Q: What does HSE06-D3(BJ)//r²SCAN+rVV10 give for the reaction SiH2Cl2(g) → SiHCl2* + H* (dissociative adsorption) at two neighbouring atoms of a step's edge (bare Si and bare Si) on otherwise H-passivated Si(001)-2×1 surface with non-rebonded SB steps (slab model with a 4.73 nm² lateral cell) (remark: r2SCAN+rVV10 missed its lab check on barriers; a spin crossing wasn't calculated)?
A: The activation barrier (from the adsorbed state) is 0.30 eV, the transition-state energy (relative to the separated reactants) is -0.22 eV, the reverse barrier is 2.40 eV and the overall barrier (largest rise from any state to a later one) is 0.30 eV.

Q: What does r²SCAN+rVV10 give for the reaction Mo(C6H6)2 → C12H11Mo* + H* (by C-H scission) at a full inhibitor layer of aniline (bound by aniline → C6H6N* + ½ H2; 2.6 per nm²), less one molecule per cell, on Mo (110), bare (1.54 nm² of surface per supercell) (remark: not checked against measurements)?
A: The activation barrier (from the adsorbed state) is 0.53 eV.